First-principles data

| Crystal | Symmetry | System | Theory | Remark | Result |
|---|---|---|---|---|---|
| SnIn2SrO6 | R3 | - | r²SCAN | - | density 6.504 g/cm³; mean distance to the nearest neighbour 2.132 Å; lattice constant a 5.619 Å; lattice constant c 14.90 Å; mean distance from the Sr site to its 6 nearest neighbours 2.524 Å |
| B2 CoGa | Pm-3m | +3% biaxial strain in the (111) plane | N12-SX | - | calculated band gap 0.00 eV |
| PtCuPd4Fe2 | Cmmm | - | EAM (force field) | without LO-TO splitting | highest zone-center phonon 243 cm-1 |
| ordered Hg0.5Zn0.5S | Pmn2_1 | - | optPBE-vdW | - | volume 23.6 Å³/atom |
| Sc2O2Te | P-3m1 | - | HSE | doubtful | calculated band gap 0.43 eV |
| In2H2IBr3 | P3m1 | constrained to the Sc2H2IBr3 lattice | SG4 | - | density of states within about 0.2 eV of the Fermi level 0.181 states/eV per atom |
| Al2BaSiSe6 | P1 | (010) in-plane biaxial strain of -1.2% | MACE-MPA-0 (machine-learned potential) | without LO-TO splitting | highest zone-center phonon 408 cm-1 |
| Cs2AgAuTiS4 | C222 | at 0.5 GPa | HISS+SOC | - | calculated smallest direct gap 3.083 eV |
| Pd2ScMg2 | C2/m | [001] axis strained uniaxially by +1.6% | MS-B86bl | - | density of states within about 0.2 eV of the Fermi level 0.485 states/eV per atom; energy relative to the unstrained cell 0.254 meV/atom; uniaxial stress, positive in tension 0.009 GPa |
| SnNi2Sb | P-6m2 | - | WC | - | density of states within about 0.2 eV of the Fermi level 0.500 states/eV per atom; mean Fermi velocity 6.470 10⁵ m/s |
| AlMoOCl4 | C2 | constrained to the MoTlOCl4 lattice | HSE | - | magnetic moment 0.43 μB/atom |
| defect chalcopyrite CdAl2Se4 | I-4 | on the lattice of MgAl2Se4 | r²SCAN | without LO-TO splitting | highest zone-center phonon 380 cm-1 |
| Ti2NbZn | Fm-3m | - | GGA-PBEsol | - | elastic Debye temperature 326.1 K |
| ZnNb3 | Pm-3m | constrained to the Zr3Zn lattice | GGA-PBEsol | - | density of states within about 0.2 eV of the Fermi level 1.505 states/eV per atom; mean Fermi velocity 2.932 10⁵ m/s; Drude plasma energy (mean over directions) 5.433 eV; resistivity times mean free path, ρλ (mean over directions) 6.678 10⁻¹⁶ Ω m² |
| Tl2YLaS4 | P2/m | (001) in-plane biaxial strain of +1.6% | GGA-PBEsol | without LO-TO splitting | highest zone-center phonon 256 cm-1 |
| Mn2CaSi2N | I4/mmm | - | HSE | not the ground state; doubtful | lowest optical phonon at the zone centre (negative if imaginary) 120.4 cm⁻¹ |